DFT results

When Ni2AgTeO6 (P1) (at 600 kelvin) is calculated with r²SCAN+U, the third- to second-order force ratio F3/F2 in percent at classical thermal displacements is 22, the 100 × τ_4ph⁻¹/τ_total⁻¹ for heat-carrying modes is 14 and the percentage of κ_lat carried by phonon coherences is 15.

When SrUP2S8 (P42/mbc) (at 600 K) is calculated with r²SCAN+rVV10, the third- to second-order force ratio F3/F2 in percent at classical thermal displacements is 24, the 100 × τ_4ph⁻¹/τ_total⁻¹ for heat-carrying modes is 13 and the percentage of κ_lat carried by phonon coherences is 21.

We ran DFT (r2SCAN) on Nd4Si3S12 (R3c) (at 300 K) and found that its third- to second-order force ratio F3/F2 in percent at classical thermal displacements is 16, its 100 × τ_4ph⁻¹/τ_total⁻¹ for heat-carrying modes is 21 and its percentage of κ_lat carried by phonon coherences is 42.

We ran DFT (r2SCAN) on CsIO3 (R3m) (at 300 kelvin) and found that its third- to second-order force ratio F3/F2 in percent at classical thermal displacements is 18, its 100 × τ_4ph⁻¹/τ_total⁻¹ for heat-carrying modes is 19 and its percentage of κ_lat carried by phonon coherences is 9.

When YbRbO2 (R-3m) (at 300 kelvin) is calculated with DFT (r2SCAN), the third- to second-order force ratio F3/F2 in percent at classical thermal displacements is 18, the 100 × τ_4ph⁻¹/τ_total⁻¹ for heat-carrying modes is 15 and the percentage of κ_lat carried by phonon coherences is 1.

We ran r²SCAN+U on TaFeBa4O8 (Cmmm) (at 600 kelvin) and found that its third- to second-order force ratio F3/F2 in percent at classical thermal displacements is 22, its 100 × τ_4ph⁻¹/τ_total⁻¹ for heat-carrying modes is 13 and its percentage of κ_lat carried by phonon coherences is 21.

We ran r²SCAN+U on VTa2Ba3O9 (P-3m1) (at 600 kelvin) and found that its third- to second-order force ratio F3/F2 in percent at classical thermal displacements is 20, its 100 × τ_4ph⁻¹/τ_total⁻¹ for heat-carrying modes is 10 and its percentage of κ_lat carried by phonon coherences is 14.

We ran DFT (r2SCAN) on Nb3LaSr3O12 (R3) (at 300 kelvin) and found that its third- to second-order force ratio F3/F2 in percent at classical thermal displacements is 14, its 100 × τ_4ph⁻¹/τ_total⁻¹ for heat-carrying modes is 11 and its percentage of κ_lat carried by phonon coherences is 28.